Calculated properties

formula, system, functional, remark, mean Si-N bond length to the surface [Å], mean Q_Bader of a molecule's largest adsorbed fragment [e], "shift in the slab cell's dipole moment on inhibitor coverage, relative to the uninhibited surface (positive end towards vacuum counted as positive) [e Å]"
non-crystalline Si₃N₄ with areal densities of 4.3 F and 4.3 NH per square nanometre, "full inhibitor layer of (dimethylamino)trimethylsilane (bound by SiMe3(NMe2) → SiC3H9* + C2H6N*, opening a bond of the surface), 1.16 nm² cell, 0.9 molecules per nm²", r2SCAN+rVV10, another form might fill its gaps; one patch of a glass that a learned potential made; the slab has a lower form; this layer may not form, 1.75, 0.82, 0.25